First-principles data

bare W(110), dichlorobis(cyclopentadienyl)hafnium adsorbed on a full inhibitor layer of aniline (bound by aniline → C6H6N* + ½ H2; 2.7 per nm²), 1.48 nm² cell / optB88-vdW//r2SCAN+rVV10 (remark: not checked against measurements) / molecular adsorption energy, E(surface + molecule) − E(surface) − E(molecule): -1.02 eV
amorphous HfO2 with 6.7×10¹⁴ OH/cm², reaction HfCl4 → HfCl3* + Cl* at a full inhibitor layer of hexafluoroacetylacetone (enol) (bound by Hhfac + OH* → C5HO2F6* + H2O; 2.5 per nm²), less one molecule per cell,, surface cell area 1.19 nm², p = 10 Pa / transition-state theory on HSE06-D3(BJ)//r2SCAN+rVV10 (remark: not checked against measurements; one patch of a glass that a learned potential made; the reference layer relaxed to a lower form; with estimated vibrations) / Arrhenius activation energy of the reaction from the adsorbed state at 250 °C: 0.47 eV / lg(k/s⁻¹) for the reaction starting from the adsorbed state, 250 °C: 7.4 / log10(k_rev/s⁻¹) at 250 °C: 4.7 / log10 of forward reaction events per site per second at 250 °C, disregarding the reverse reaction: 4.1
TiN (100), bare, reaction C4H7O2* + H2 → nPrCOOH + H* at a full inhibitor layer of butanoic acid (bound by nPrCOOH → C4H7O2* + ½ H2; 5.6 per nm²), surface cell area 1.78 nm², p = 10 Pa / transition-state theory on rev-vdW-DF2//r2SCAN+rVV10 (remark: r2SCAN+rVV10 missed its lab check on layers' densities and losses; other bonds change too; the loss may only thin the layer) / log10(net TOF / s⁻¹) at 150 °C, without competing reactions: -27.2 / log10(net TOF / s⁻¹) at 250 °C, without competing reactions: -21.4 / log10(net TOF / s⁻¹) at 350 °C, without competing reactions: -17.4 / log10(net TOF / s⁻¹) at 450 °C, without competing reactions: -14.6
amorphous SiO2 with 4.1×10¹⁴ OH/cm², MoO2Cl2 adsorbed on a full inhibitor layer of phenylphosphonic acid (bound by PhPO3H2 + OH* → PC6H6O3* + H2O; 3.4 per nm²), A = 1.45 nm² per cell / r2SCAN+rVV10 (remark: not checked against measurements; one patch of a glass that a learned potential made; the slab has a lower form) / molecular adsorption energy, E(surface + molecule) − E(surface) − E(molecule): -1.12 eV
Ru(0001) (clean surface), reaction C7H18NSi* → CH2* + C6H16NSi* at a full inhibitor layer of (diethylamino)trimethylsilane (bound by SiMe3(NEt2) → SiC7H18N* + ½ H2; 1.9 per nm²), A = 1.57 nm² per cell / r2SCAN+rVV10 (remark: this method missed its lab check on layers' densities and losses; the products may lie far above their lowest places) / ΔE_rxn to the adsorbed products: -0.22 eV
Cu(111) (clean surface), reaction [C3H4F3S]* + HfCl4 → Cl* + [C3H4F3S]HfCl3 at a full inhibitor layer of CF3C2H4SH (bound by CF3C2H4SH → C3H4SF3* + ½ H2; 6.1 per nm²), surface cell area 1.48 nm², p = 10 Pa / transition-state theory on r2SCAN+rVV10 (remark: not checked against measurements; a higher saddle may lie on the way; a surface atom is drawn up, over an unknown barrier; an inhibitor lifts off the surface, over an unknown barrier; from a constrained structure, not a true saddle; the products lie above the transition state; with estimated vibrations) / Arrhenius activation energy of the reaction from the adsorbed state at 250 °C: 2.74 eV / log10 of the attempt frequency for reaction from the adsorbed state in s⁻¹ at 250 °C: 12.7 / lg(k/s⁻¹) for the reaction starting from the adsorbed state, 250 °C: -13.7 / base-10 logarithm of the reactive sticking coefficient, 250 °C: -28.2